Computed values

Q: What does DFT (r2SCAN) give for YCo3O6 (Cmcm)?
A: The compression modulus is 171 GPa.